CsHfZrTi4GaSi9Te2 in Pmmm
functional: r2SCAN+rVV10
volume per atom: 17.9 A^3/atom

monoclinic Li2ZrO3 in C2/c
functional: r2SCAN
bulk modulus K: 110 GPa

CsLaCo$_2$Ni$_2$As$_4$ in P-4m2, #115
functional: r2SCAN
volume per atom: 20.2 A^3/atom

Sc$_4$Rh$_3$Sn in P4/mmm, #123, (0 0 1) facet
functional: RPBE
remark: on the Sc side of (001), with the saddle 1.31 eV below the gas
DFT-RPBE N$_2$ dissociation barrier starting from the gas-phase molecule: 0.00 eV